r²SCAN gives MgPd<sub>6</sub>Cu<sub>2</sub> (P4<sub>2</sub>/mnm) a zz component of the Mg electric-field-gradient tensor in its principal axis system of -0.48 ×10²¹ V/m², an EFG asymmetry parameter η at the Mg site of 0.34, a Mg quadrupolar coupling constant C<sub>Q</sub> (absolute value) of 2.29 MHz, a highest-frequency Mg NQR line of 0.673 MHz, a zz component of the Cu electric-field-gradient tensor in its principal axis system of -0.76 ×10²¹ V/m² and an EFG asymmetry parameter η at the Cu site of 0.17.

r²SCAN predicts that the 193Ir Mössbauer spectrum of Sr<sub>2</sub>Ir<sub>3</sub>CuGe<sub>4</sub> (P-4m2) has an average Mössbauer isomer shift (IS) referenced to iridium metal of 0.59 mm/s.

r²SCAN gives LaAgAl<sub>3</sub> (Cmcm) a wavelength of the reflectance dip of 460 nm and a minimum reflectance of the dip of 52 %.

r²SCAN predicts that Ca2Pt3In (R-3m) has a mean Bader charge on calcium atoms of 1.39 e, a mean Bader charge on platinum atoms of -1.06 e and a mean Bader charge on indium atoms of 0.40 e.

r²SCAN gives Ti2VIr5 (Pbam) a formation enthalpy of -0.78 eV per atom.

r²SCAN predicts that Sc<sub>2</sub>Se (Pnma) has a magnetisation μ<sub>0M</sub> of 0.049 T and a spin polarisation at the Fermi level of 13 %.

r²SCAN predicts that the 189Os Mössbauer spectrum of TlOsO4 (I41/a) has an Os Mössbauer isomer shift with respect to the ¹⁸⁹Ir source of -2.57 mm/s.

r²SCAN gives Ru2Ge (Pnma) a Ru 4d orbital occupancy per atom of 7.3, a centre of gravity of the occupied Ru 4d states with respect to the Fermi energy of -2.64 eV, a Ge 4s orbital occupancy per atom of 1.3, a centre of gravity of the occupied Ge 4s states with respect to the Fermi energy of -9.83 eV, a Ge 4p orbital occupancy per atom of 2.6 and a centre of gravity of the occupied Ge 4p states with respect to the Fermi energy of -4.47 eV.

r²SCAN gives PtAu<sub>7</sub> (Fm-3m) a shortest Au–Au bond length of 2.90 Å and a first-neighbor distance r(Pt–Au) of 2.90 Å.

r²SCAN gives Li<sub>2</sub>CaAl<sub>2</sub>Ge<sub>2</sub> (R-3m) an average volume of lithium atoms by Bader partitioning of 3.5 Å^3, an average volume of calcium atoms by Bader partitioning of 14.8 Å^3, an average volume of aluminum atoms by Bader partitioning of 15.3 Å^3 and an average volume of germanium atoms by Bader partitioning of 38.4 Å^3.

r2SCAN+rVV10 gives C<sub>18</sub>H<sub>12</sub>AuS<sub>12</sub> (P-1) a DOS(E<sub>F</sub>) (with SOC) of 0.15 per eV per atom.

r²SCAN predicts that ScMg<sub>2</sub>Cu<sub>3</sub> (P4/mmm) has a resistivity × MFP, worst axis of 11.5 ×10⁻¹⁶ Ω m².

r2SCAN+U predicts that Mg<sub>30</sub>MnSnO<sub>32</sub> (P4/mmm) has a formation enthalpy of -2.90 eV per atom.

r²SCAN predicts that SrCa14Mg (P4/mmm) has a bulk modulus K of 18 GPa.

r²SCAN gives Ni5Zn2Ge (I4/mmm) a bulk modulus K of 188 GPa.

r2SCAN+U predicts that CsNpSbO<sub>6</sub> (Imma) has an average volume of cesium atoms by Bader partitioning of 38.3 Å^3, an average volume of neptunium atoms by Bader partitioning of 13.9 Å^3, an average volume of antimony atoms by Bader partitioning of 8.9 Å^3 and an average volume of oxygen atoms by Bader partitioning of 15.4 Å^3.